Computed values

Crystal, Symmetry, Theory, Density of states effective mass for electrons [m_0], Effective density of states in the conduction band at room temperature [cm^-3], CB1–CB2 separation [eV], Hole mass [m_0], Density-of-states mass md* for holes [m_0], NV (300 K) [cm^-3]
LiTlCdSe3, Cm, r2SCAN+rVV10, 0.14, 1.4e+18, 2.73, 0.88, 1.6, 5e+19
Tb2SnS5, Pbam, r2SCAN meta-GGA, 0.26, 3.3e+18, 1.09, 1.0, 1.7, 5.5e+19